Calculated properties

amorphous In-Ga oxide (In:Ga = 2:1), O atom (bonded to 3 In; 3.61 Å from the defect) at an O vacancy with one H 4.4 Å away (charge +1; as H on metal; the missing O was bonded to 1 In and 2 Ga; the metals nearest to the vacant site are Ga at 2.1 Å, Ga at 2.5 Å, In at 2.7 Å, In at 3.1 Å and Ga at 3.2 Å) / HSE06 on r²SCAN geometries (remark: such values missed their lab check; a learned potential made the glass) / quadrupole coupling C_Q of ¹⁷O: 4.55 MHz
amorphous In-Ga-Zn-O (In:Ga:Zn = 1:1:2), O atom (neighbours Zn at 1.90 Å (which has 4 O), Zn at 2.04 Å (4 O), In at 2.14 Å (5 O), In at 2.39 Å (6 O)), defect-free, melt-quenched sample 8, broadened by 1 eV, energy scale aligned to the experimental peak of ZnO / LAK with a full core hole on r²SCAN geometries (remark: not checked against measurements; a learned potential made the glass) / peak cross-section of the O K-edge absorption (1st of 4 peaks): 0.98 Mb / peak cross-section of the O K-edge absorption (2nd of 4 peaks): 0.64 Mb / peak cross-section of the O K-edge absorption (3rd of 4 peaks): 0.61 Mb / peak cross-section of the O K-edge absorption (4th of 4 peaks): 0.45 Mb